Simulation summary

Crystal & Space group & System & Functional & Result \\
\hline
Rb₄Au₄Se₂TeS & Imm2, #44 & at 6 GPa & r²SCAN & average ε_∞ 5.568; direction-averaged n(0) 2.360 \\
BaGeTeO₆ & P6̄c2, #188 & - & r2SCAN+D3(BJ)-ATM & total (electronic + ionic) dielectric constant 8.9 \\